Calculated properties

InGaAl2Sb4 (space group Pmm2) (at 3 GPa) was studied in DFT (PBE), where its volume per atom equals 30.0 Å^3/atom. Within DFT-LDA, Si3CSn2 (space group P3m1) is found to have a heat of formation of 0.64 eV atom⁻¹. Sc2Ge2Te5 (space group P-3m1) was studied in DFT (PBE) (remark: doubtful: it includes the strain energy of another functional's geometry), where its heat of formation equals -0.67 eV atom⁻¹. Within DFT (PBE), the zinc aluminum vanadium oxide Zn4AlVO8 (space group P2/m) (ε_[001] = +1.6%, uniaxial) is found to have an a of 5.229 Å, a b of 2.970 Å, a lattice constant c of 9.578 Å, a density of 5.234 g/cm³, a mean distance to the closest neighbouring atom of 1.909 Å and a smallest first-neighbour distance of aluminum of 1.936 Å. the rubidium silver gold sulfide RbAgAu6S4 (space group Cm) (ε_[010] = +2%, uniaxial) was studied in DFT (PBE), where its CBM effective mass equals 0.37 m_0. HfAg5Sn2 intermetallic (space group Pmm2) was studied in MACE-MPA-0 (machine-learned potential), where its heat of formation equals -0.03 eV atom⁻¹. Na3As-type Na3Sb (ε_biax = -0.75% in the (0001) plane) was studied in DFT (PBEsol), where its strain along the (0001) plane normal equals 0.151 %. Within DFT (PBE), MnCr2Co intermetallic (space group P3m1) is found to have a calculated Eg of 0.00 eV. NiRu (space group P4/mmm) was studied in WC+SOC, where its calculated Eg equals 0.00 eV. Within revTPSS, a sheet of W3MoS7Te (-2.4% biaxial strain in its plane) is found to have a calculated minimum vertical band gap of 1.767 eV. Within PBE+D3(BJ), HfNCl (space group R-3m) (ε_biax = +1.5% in the (0001) plane) is found to have a softest optical mode frequency at q = 0 (negative if unstable) of 107.8 cm^-1, an orientationally averaged electronic relative permittivity εr,∞ of 5.112, a long-wavelength refractive index n∞ averaged over polarisation directions of 2.261 and a Δn (ne − no) of -0.357. ordered Ta0.4Nb0.6N (space group P-6m2) was studied in DFT (PBEsol), where its a equals 2.931 Å, its lattice constant c equals 14.32 Å, its density equals 11.08 g/cm³, its mean distance to the closest neighbouring atom equals 2.214 Å, its smallest first-neighbour distance of niobium equals 2.215 Å and its longest Nb–neighbour distance in the first coordination sphere equals 2.222 Å.